Calculated properties

- VCo₂Zn in P4/mmm, no. 123, +1.5% [110]/[001] shear strain: DFT-LDA density of states within about 0.2 eV of the Fermi energy 1.251 states/eV per atom, mean magnitude of the group velocity on the Fermi surface 1.601 10⁵ m/s
- ZnCN₂ in R-3m, no. 166: PET-OMat-S (machine-learned potential) lowest zone-center optical phonon frequency (negative if imaginary) 154.4 cm⁻¹
- Sc₆Ni₂PdZn₃ in Cmmm, no. 65: GGA-PBEsol density of states within about 0.4 eV of the Fermi energy 0.721 states/eV per atom, Voigt–Reuss–Hill shear modulus 45.52 GPa, Young's modulus E in the Hill approximation 118.4 GPa, maximum zone-centre vibrational frequency of the computational cell 257.9 cm⁻¹, E_mix (ref. Sc₂PdZn and Sc₂NiZn, both P4/mmm) 6.952 meV/atom, Poisson's ratio νH in the Hill approximation 0.301
- Ag₂CdPbTe₄ in I-42m, no. 121: r²SCAN average volume per atom 34.8 A^3/atom